When a metal with a share of the trapped electrons at an O vacancy (charge 0) in low-density amorphous InGaZnO4 (5.53 g/cm³) is calculated with HSE06 ΔSCF on r2SCAN geometries (remark: not checked against measurements; a learned potential made the glass; some sites may ionize in a larger cell; some sites include a lasting rearrangement of the glass), the In 3d core-level binding energy shift relative to the In average in the defect-free film (maximum over 25 sites where the atom is In) is 0.60 eV, the 1σ width of the In 3d core-level shift (CLS) distribution for the 25 sites where that species is In is 0.39 eV, the In 3d BE shift vs. the defect-free film's In mean (average of the 3 sites with 3 O as bonded neighbors) is 0.13 eV and the In 3d BE shift vs. the defect-free film's In mean (average of the 20 sites with 4 O as bonded neighbors) is -0.44 eV.